[PET-MAD-S 1.6 (machine-learned potential)] CuPt₃ (Pmmm): lowest ω_opt(Γ) (< 0 if imaginary) = 74.72 cm-1